formula & space group & case & experimental value & theory & remark & result \\
\hline
NbSSe & - & 2D form & - & GGA-PBEsol & - & lowest zone-centre optic mode frequency (negative when imaginary) 160.2 cm-1 \\
Cd₅S₃Se₂ & #160 & +1% biaxial strain in the (0001) plane & - & GGA-PBEsol & - & lowest zone-centre optic mode frequency (negative when imaginary) 25.49 cm-1 \\
strontium bismuth niobium oxide Sr₂BiNbO₆ & #123 & - & - & MACE-MPA-0 (machine-learned potential) & - & lowest zone-centre optic mode frequency (negative when imaginary) -174.9 cm-1 \\
CdI2-type MgBr₂ & #164 & +0.5% biaxial strain in the (0001) plane & - & PBE+D3(BJ) & - & lowest zone-centre optic mode frequency (negative when imaginary) 93.45 cm-1; average ε∞ 3.421; zero-frequency electronic refractive index (directional average) 1.850 \\
thallium indium gallium selenide Tl₂InGaSe₄ & #121 & - & - & MACE-MPA-0 (machine-learned potential) & - & lowest zone-centre optic mode frequency (negative when imaginary) -27.96 cm-1 \\
Li₃La intermetallic & #123 & - & - & GGA-PBE & - & lowest zone-centre optic mode frequency (negative when imaginary) -131.6 cm-1 \\
Hg₂Zn₂S₃Se & #156 & - & - & revPBE+D3(BJ) & - & lowest zone-centre optic mode frequency (negative when imaginary) 17.41 cm-1 \\
Al₃NP₂ & #156 & - & - & PET-MAD-S 1.6 (machine-learned potential) & - & lowest zone-centre optic mode frequency (negative when imaginary) 100.9 cm-1 \\
wurtzite MgO & P63mc & +2.4% uniaxial strain along [0001], other dimensions held & - & rigid-ion Morse (force field) & - & lowest zone-centre optic mode frequency (negative when imaginary) 153.1 cm-1 \\
cadmium mercury telluride CdHgTe₂ & #156 & +1% biaxial strain in the (0001) plane & - & PET-MAD-S 1.6+D3(BJ) (machine-learned potential) & - & lowest zone-centre optic mode frequency (negative when imaginary) 24.75 cm-1 \\
niobium hydride NbH & #139 & +1.5% biaxial strain in the (001) plane, other dimensions held & - & GGA-PBEsol & - & lowest zone-centre optic mode frequency (negative when imaginary) -351.4 cm-1 \\
La₁₀Ge₃Si₃ & #189 & - & - & MACE-MPA-0 (machine-learned potential) & - & lowest zone-centre optic mode frequency (negative when imaginary) -54.09 cm-1 \\
GeSn2N4 & I-42d & at 16 GPa & - & PET-OMat-S (machine-learned potential) & - & lowest zone-centre optic mode frequency (negative when imaginary) 87.82 cm-1 \\
AlOCl & #59 & -2% uniaxial strain along [100] & - & PBE+D3(BJ) & - & lowest zone-centre optic mode frequency (negative when imaginary) 122.2 cm-1 \\
hafnium oxide HfO₂ & #137 & at 7.5 GPa & HfO2 (phase not stated) at ambient pressure: electronic permittivity 4 (from refractive index squared) & GGA-PBE & - & lowest zone-centre optic mode frequency (negative when imaginary) 104.3 cm-1; average ε∞ 5.061 \\
Al4PAs3 & Cm & -0.75% biaxial strain in the (001) plane & - & GGA-PBEsol & - & lowest zone-centre optic mode frequency (negative when imaginary) 68.94 cm-1; average ε∞ 9.221; zero-frequency electronic refractive index (directional average) 3.037 \\
iron bromide FeBr₂ & - & 2D form, +1% biaxial strain in its plane & - & r²SCAN & - & lowest zone-centre optic mode frequency (negative when imaginary) -39.55 cm-1 \\
SnSi₃O₈ & #5 & - & - & rigid-ion Morse (force field) & - & lowest zone-centre optic mode frequency (negative when imaginary) 87.48 cm-1 \\
Pd₃Cu₃Sn₂ intermetallic & #25 & - & - & MACE-MPA-0 (machine-learned potential) & - & lowest zone-centre optic mode frequency (negative when imaginary) 72.53 cm-1 \\
B2 IrAl & - & -3% uniaxial strain along [111] & - & MACE-MPA-0 (machine-learned potential) & - & lowest zone-centre optic mode frequency (negative when imaginary) 247.6 cm-1 \\
LiBrF₆ & #148 & - & - & vdW-DF-C09 & doubtful: it relaxed to a cell whose proportions differ from the given one's by over 8% & lowest zone-centre optic mode frequency (negative when imaginary) -47.58 cm-1 \\
Sn₃SeTe₂ & #164 & -2.25% biaxial strain in the (0001) plane, other dimensions held & - & PET-OMAD-S (machine-learned potential) & - & lowest zone-centre optic mode frequency (negative when imaginary) 54.87 cm-1 \\
hafnium vanadium titanium nitride Hf₂VTiN₄ & #65 & - & - & PET-OMat-S (machine-learned potential) & - & lowest zone-centre optic mode frequency (negative when imaginary) -125.8 cm-1 \\
MgGeN₂ & #160 & +1.5% biaxial strain in the (0001) plane, other dimensions held & - & r²SCAN & - & lowest zone-centre optic mode frequency (negative when imaginary) 157.2 cm-1 \\